Hg₅BeTe₆ (space group Cm, #8), (010)-oriented surface, 6.7 Å film | DFT-r2SCAN | ionisation energy: 5.2 eV
RaAs₂O₆ (space group P-31m, #162), (11-20)-oriented surface, 9.9 Å film | HISS+SOC | ionisation energy: 8.6 eV
BaMgAsF (space group P4/nmm), (100) surface, 6.5 Å film | DFT-HSE06 | ionisation energy: 3.9 eV
WSrO₄, slab model of the (010) surface, about 12 Å thick (on the ordered crystal's own axes) | DFT-HSE06 | ionisation energy: 8.0 eV
SrCO₃ (space group Ama2, #40), (110)-oriented surface, 5.4 Å film | r²SCAN+D4 | ionisation energy: 6.0 eV
CuKTe (space group P6₃/mmc, #194), (11-20)-oriented surface, 8.8 Å film | HSE12s | ionisation energy: 4.8 eV
Sn₄HfS₉Se (space group Cm, #8), two-dimensional crystal, 1 layer | HSE06+D3(BJ) | ionisation energy: 6.8 eV
CdK₂SiTe₄, slab model of the (100) surface, about 13 Å thick (on the ordered crystal's own axes) | DFT (LDA) | ionisation energy: 5.3 eV
YFBr₂, I_Br center in a sheet, 1 in 18 | DFT-HSE06 | ionisation energy: 7.8 eV
Al₂CS (space group I-42d, #122), (110)-oriented surface, 5.3 Å film | HISS | ionisation energy: 5.9 eV
Li5ReN4 (space group Pmmn), (010) surface, 10.0 Å film | DFT-PBEsol | ionisation energy: 4.1 eV
CdS (space group P4₂/mnm, #136), (100)-oriented surface, 10.6 Å film | BEEF-vdW | ionisation energy: 6.2 eV [expt.: CdS (P63mc): ionisation energy = 7.21 eV]